Computed values

* zinc blende GaAs, pair made of a Be atom occupying a Ga lattice site and an As vacancy, trigonal C_3v center, charge q = +2: HSE06 at r2SCAN's lattice Be–As separation averaged over 3 neighbours of the defect's beryllium atom (64-site supercell, single-k-point sampling) 2.207 Å